Computed values

Formula	Method	Interface energy per unit area [J/m2]
LaIr2 on AlN(000-1)	DFT-r2SCAN	1.81
Zr contact on InAlAs2(110)	DFT-r2SCAN	-1.25